Crystal; Symmetry; System; Method; Result
Au3InSc4; R-3m; (11-20) face, d_slab = 9.6 Å; r²SCAN+SOC; workfunction 3.80 eV
CrV2WN4; P-6m2; -; HSE12; density of electronic states g(E) within roughly 0.4 eV on either side of the Fermi level 0.350 states/eV per atom